Crystal, Space group, Functional, Result
OSeZr, R-3m, r2SCAN+rVV10, magnetization M 0.00 Bohr magnetons per atom
InNa5O4, Pmmn, HSE06, "calculated smallest direct band-gap energy Eg,dir 3.31 eV"